Simulation summary

At the a mean-field microkinetic model on rev-vdW-DF2 (worse than guessing on published processes) level, thermal ALD of Ru on Ru(0001) from Ru(CH2CHCHCH2)(PhEt), then (CH3)3CNH2 (doses: 10 Pa for 2 s then 100 Pa for 10 s, with 5 s purges, PhEt: ethylbenzene) (remark: this model missed its lab check; the precursor already loosens a ligand as it lands; the model has no sink for the precursor's carbon, so any that stays limits growth; no growth of Ru, with solid C favoured; that may be false, as this functional puts deposition too far uphill) shows a net areal density of Ru atoms added per cycle at 100 °C of 0.00 atoms/nm², a net areal density of Ru atoms added per cycle at 200 °C of 0.00 atoms/nm² and a net areal density of Ru atoms added per cycle at 400 °C of 0.00 atoms/nm².